Simulation summary

With HSE06, we obtain for Pb5MgTeSe3S2 (space group I4mm) (remark: doubtful: the cell and its end members may not have kept one structure) a mixing enthalpy with respect to P4/mmm Pb₅MgSe₃S₃ and P4/mmm Pb₅MgTe₃Se₃ of 10.43 meV per atom.